Simulation summary

At the TM level, Heusler TiRu2Ga (space group #225) shows an average DOS within approximately ±0.2 eV of the Fermi level of 0.871 states/eV per atom and an avg. Fermi velocity vF of 3.302 10⁵ m/s.
At the PBEsol level, Y2C electride (+4.5% shear, axes [11-20] and [1-100]) shows an average DOS within approximately ±0.2 eV of the Fermi level of 0.901 states/eV per atom, an avg. Fermi velocity vF of 2.333 10⁵ m/s, an energy relative to the unstrained structure of 6.210 meV/atom and a σ_shear of 2.071 GPa.